- VCrN₂ (space group Pmm2), lattice parameters set to NbCrN₂ values: PBEsol total magnetic moment per atom 0.08 μB/atom
- L12 Pt3Fe (space group Pm-3m): PW91 (remark: not the ground state) total magnetic moment per atom 1.07 μB/atom [measured: Pt3Fe (disordered fcc, Fm-3m): saturation moment per atom 1 μB (disordered by cold working, low temperature)]
- MnBr2 (space group P-3m1): LAK (remark: not the ground state) total magnetic moment per atom 1.67 μB/atom
- Na2NiAlF7 (space group Imma), +3.6% shear strain between [100] and [001]: r²SCAN total magnetic moment per atom 0.18 μB/atom [measured: unstrained Na2NiAlF7 (Imma): saturation moment per atom 0.00755 μB (spontaneous moment, extrapolated to 0 K, magnetisation)]
- Ca₂ZrRuO₆ (space group P4/mmm): r²SCAN total magnetic moment per atom 0.21 μB/atom
- manganese diboride (MnB₂) (space group P6/mmm), (0001)-plane biaxial strain: +2.25%, cell clamped out of plane: AM05 total magnetic moment per atom 0.00 μB/atom [measured: unstrained MnB2 (AlB2 type, P6/mmm): saturation moment per atom 0.0633 μB]
- InScMn2O6 (space group P-3m1), spins ferromagnetic: r²SCAN total magnetic moment per atom 0.80 μB/atom
- spinel magnesium ferrite: PBEsol (remark: not the ground state) total magnetic moment per atom 1.21 μB/atom [measured: saturation moment per atom 0.157 μB (spinel, 0 K)]
- Sm₂AuAgSb₄ (space group P4̄m2): vdW-DF-cx+U (remark: not the ground state) total magnetic moment per atom 1.38 μB/atom
- nickel carbonate (NiCO₃) (space group R3̄c): r²SCAN total magnetic moment per atom 0.00 μB/atom
- MnC2O6 (space group P21/c): r²SCAN+D3(BJ) total magnetic moment per atom 0.33 μB/atom
- CoCrS2Br2, sheet: revPBE total magnetic moment per atom 0.51 μB/atom